Computed values

According to DD-PBE0, K2PdO2 [Immm, #71] has a calculated band gap of 4.00 eV.
According to r2SCAN, Zr2N2Se [P63/mmc, #194] (+0.5% (0001) biaxial strain) has a lowest optical phonon at the zone centre (negative if imaginary) of 71.41 cm⁻¹.
At the vdW-DF-C09 level, Ba2RuRhGe2 [P-4m2] (+1% uniaxial strain along [100]) shows a density of states within about 0.2 eV of the Fermi level of 0.569 states/eV per atom, an energy relative to the unstrained cell of 0.747 meV/atom and a uniaxial stress, positive in tension of 0.971 GPa.
According to vdW-DF-C09, Sr2ZnO2ClBr [I4mm, #107] has an energy of formation of -2.61 eV per atom.
According to HSE06, AgBiOSe [P4/nmm, #129] (+3% (110) biaxial strain) has a lowest optical phonon at the zone centre (negative if imaginary) of -44.90 cm⁻¹.
According to r2SCAN, HfTiGe2O8 [Cm] (remark: without LO-TO splitting) has a top optical phonon of 839 cm⁻¹.
At the PBEsol level, La2RhGa [Amm2] shows a bulk modulus of 69 GPa.
According to PBEsol, PtPd2In [P4/mmm] has an elastic Debye temperature of 275.0 K.
At the HSE06 level, Ti2PdNi3Al2 [P-4m2, #115] shows a volume of 13.1 Å³ per atom.
According to HSE06, Rh3PtAl4 [Pmmm] has a volume of 13.4 Å³ per atom.
According to r2SCAN, AgCuCdSiTe4 [I-4, #82] has a lattice constant a of 6.264 Å, a lattice constant c of 12.11 Å, a density of 5.750 g/cm³ and a mean distance to the nearest neighbour of 2.620 Å.
At the PBEsol level, Ba2BiSbO5 [P21, #4] shows a mean electron mass of 0.60 electron masses.
At the MS-PBEl level, CaHg2ZnS4 [P3m1, #156] shows a mean electron mass of 0.12 electron masses.
According to PET-OMat-S (machine-learned potential), Ba3Hf2O7 [I4/mmm, #139] has a volume of 16.2 Å³ per atom.
According to r²SCAN+D3(BJ), In3NPAs [Imm2, #44] has a calculated band gap of 0.00 eV.
At the PET-OMat-S (machine-learned potential) level, WTiSiGe3 [Amm2] shows a bulk modulus of 137 GPa.
At the PET-OMat-S (machine-learned potential) level, Ca2VO3 [Immm, #71] (uniaxial strain ε = +0.8% along [010]) shows a highest zone-centre vibration of the computed cell of 471.9 cm⁻¹, an energy relative to the unstrained cell of 0.509 meV/atom and a uniaxial stress, positive in tension of 1.587 GPa.
At the PET-OMat-S (machine-learned potential) level, CaYPt2 [P4/mmm, #123] (uniaxially strained by +1.5% along [001], zero transverse strain) shows an energy relative to the unstrained cell of 1.613 meV/atom and a uniaxial stress, positive in tension of 1.595 GPa.
At the HSE06 level, C15 TiCo2 [Fd-3m] (+2% biaxial strain in the (110) plane) shows a calculated band gap of 0.00 eV.
At the TM level, Sr4SbTe2Cl [I4/mmm, #139] shows a volume of 35.4 Å³ per atom.
According to r2SCAN, CdAg [I41/amd, #141] (fixed AuAg cell) has a resistivity at 300 K of 3.2 μΩ cm. As measured, unstrained CdAg (Pm-3m) has a resistivity of 6.6 μΩ cm (298 K).
According to HSE06, NbPdGa [Fmm2] has a volume of 15.4 Å³ per atom.
At the MACE-MPA-0 (machine-learned potential) level, Au2Cu2SnSb [I4mm, #107] shows a shear modulus (Hill average) of 21.31 GPa, a Young's modulus (Hill average) of 58.67 GPa, an elastic constant C11 of 102.0 GPa, an elastic constant C12 of 60.22 GPa, an elastic constant C13 of 69.32 GPa and an elastic constant C33 of 112.7 GPa.
At the r2SCAN level, SrCaPd2O6 [Amm2] shows a mean distance from Sr to its 8 nearest neighbours of 2.524 Å.